A phosphorus–titanium defect pair (P_C–Ti_Si) in 4H-SiC (P6_3mc) (4H polytype, charge 0, spin 1/2, on the quasi-cubic site of C and the quasi-cubic site of Si, about Cs symmetry, nucleus: Si with 3 C at 1.86 to 1.87 Å and 1 P at 2.15 Å, 3.76 Å from the atom with the most spin, mean of 2 alike) was studied in HSE06 (remark: not fully relaxed; the isotropic part lacks core polarization), where its ²⁹Si A-tensor principal component of least magnitude equals -19.2 MHz, its ²⁹Si hyperfine parameter A2 (principal values ordered by magnitude) equals -19.3 MHz and its largest-magnitude principal component of A(²⁹Si) equals -23.6 MHz.